Computed values

Q: What does learned potential, on a structure that it relaxed and DFT didn't give for Al<sub>8</sub>Ag<sub>63</sub>Re(301) (space group I4/mmm) (slab: large)?
A: The adsorption energy of H2O by a learned potential, on a structure that it relaxed and DFT didn't is -0.50 eV, the adsorption energy of NH3 by a learned potential, on a structure that it relaxed and DFT didn't is -0.87 eV and the adsorption energy of H2O less that of NH3 by a learned potential, on a structure that it relaxed and DFT didn't is 0.37 eV.

Task: estimate the learned potential, on a structure that it relaxed and DFT didn't result for PtIr(001) (space group Pmmn) (slab: large).
Answer: adsorption energy of H2O by a learned potential, on a structure that it relaxed and DFT didn't -0.45 eV, adsorption energy of NH3 by a learned potential, on a structure that it relaxed and DFT didn't -1.10 eV and adsorption energy of H2O less that of NH3 by a learned potential, on a structure that it relaxed and DFT didn't 0.65 eV

Task: estimate the learned potential, on a structure that it relaxed and DFT didn't result for OsMoB<sub>4</sub>(001) (space group Pmma) (slab: large).
Answer: adsorption energy of H2O by a learned potential, on a structure that it relaxed and DFT didn't -0.59 eV, adsorption energy of NH3 by a learned potential, on a structure that it relaxed and DFT didn't -1.31 eV and adsorption energy of H2O less that of NH3 by a learned potential, on a structure that it relaxed and DFT didn't 0.71 eV